Simulation summary

Crystal	Theory	Remark	Result
Pmc2<sub>1</sub> AlInN<sub>2</sub> (010) [wurtzite (10-10)]/Pbcm TlF (100) interface	r2SCAN+rVV10 with HSE06 band edges	-	valence band lineup (AlInN<sub>2</sub> measured from TlF) 0.788 eV; conduction band lineup (AlInN<sub>2</sub> measured from TlF) -0.192 eV
P6<sub>3</sub>/mmc BaAgSb (10-10)/Fm-3m KBr (100) interface	r2SCAN+rVV10 with HSE06 band edges	-	valence band lineup (BaAgSb measured from KBr) 5.02 eV; conduction band lineup (BaAgSb measured from KBr) -0.145 eV
film of Pm-3m PrCd (100) on I-42d ZnSnAs<sub>2</sub> (100)	r2SCAN+rVV10	-	shortest interatomic distance across the interface 2.75 Å; interface dipole Δ -1.04 eV
film of P4/mbm Mo<sub>3</sub>B<sub>2</sub> (110) on F-43m CdSe (110), coincidence cell 2	r2SCAN+rVV10 with HSE06 band edges	this method failed a lab check: a barrier's change between two metals on one substrate	n-type SBH 0.285 eV; p-type SBH 1.11 eV
film of Fm-3m LaSb (100) on F-43m CdTe (100)	r2SCAN+rVV10	-	shortest interatomic distance across the interface 3.12 Å; interface dipole Δ -0.837 eV
film of Fm-3m GeTe (100) on Pm-3m BaSnO<sub>3</sub> (100)	r2SCAN+rVV10	-	ideal work of separation 1.07 J/m^2; shortest interatomic distance across the interface 2.13 Å; interface dipole Δ 0.499 eV
film of Pnma SrCaSn (001) on P6<sub>3</sub>mc BeO (10-10)	r2SCAN+rVV10	-	ideal work of separation 0.998 J/m^2; shortest interatomic distance across the interface 2.51 Å; interface dipole Δ -0.201 eV
Pm-3m ScPt(111) on P4/nmm NdOBr(001)	r2SCAN+rVV10	-	shortest interatomic distance across the interface 2.90 Å; interface dipole Δ 0.535 eV
Al<sub>0.9</sub>Ge<sub>0.1</sub>O<sub>1.55</sub>/GaN interface	r2SCAN meta-GGA	a learned potential made the glass	volumetric mass density of the gate dielectric 3.07 g/cm3; ε<sub>inf</sub> (insulator) 2.67
ZrSiSe/monolayer HfS<sub>2</sub> junction	r2SCAN+rVV10 with HSE06 band edges	this method failed a lab check: a barrier's change between two contacts, against spectra	n-type SBH 0.281 eV; p-type SBH 1.77 eV
P-43m Cu<sub>3</sub>TaTe<sub>4</sub> (100)/Cmcm Sr<sub>2</sub>Ta<sub>2</sub>O<sub>7</sub> (010) interface	r2SCAN+rVV10 with HSE06 band edges	-	valence band lineup (Cu<sub>3</sub>TaTe<sub>4</sub> measured from Sr<sub>2</sub>Ta<sub>2</sub>O<sub>7</sub>) 2.58 eV; conduction band lineup (Cu<sub>3</sub>TaTe<sub>4</sub> measured from Sr<sub>2</sub>Ta<sub>2</sub>O<sub>7</sub>) -0.142 eV
film of Im-3m Li (110) on R-3m PtCoO<sub>2</sub> (0001), coincidence cell 3	r2SCAN+rVV10	-	ideal work of separation 5.13 J/m^2; shortest interatomic distance across the interface 1.91 Å; contact potential difference Φ(Li) − Φ(PtCoO<sub>2</sub>) -4.58 eV